Computed values

Compound & Case & Functional & m(Al) within the atomic spheres at t = 5.58 fs [μ_B] & m(Al) within the atomic spheres at t = 10.81 fs [μ_B] & m(Al) within the atomic spheres at t = 16.75 fs [μ_B] & m(Al) within the atomic spheres at t = 23.59 fs [μ_B] & m(Al) within the atomic spheres at t = 31.2 fs [μ_B] & m(Al) within the atomic spheres at t = 41.18 fs [μ_B] \\
\hline
bare α-Al2O3(0001) & recoil ejection of Al from the surface, kick 25° from the outward normal at a random open azimuth to the Al atom, which has 3 Al-O bonds to the surface and is outermost, 1.37 nm² cell at 0 K, one trajectory after a recoil of 18.42 eV & r²SCAN molecular dynamics & 0.00 & 0.19 & 0.21 & 0.00 & 0.00 & 0.00 \\